Si dangling bond (backed by three O) with added S near the interface of SiO2 on Si0.75Ge0.25(001) strained to Si, at a depth of 3.6 Å in amorphous SiO2 from interface 2
functional: HSE06
remark: one site in one model; this method missed its lab check
isotropic part of the 33S hyperfine tensor at the atom with the largest spin, charge state 0: 8.3 MHz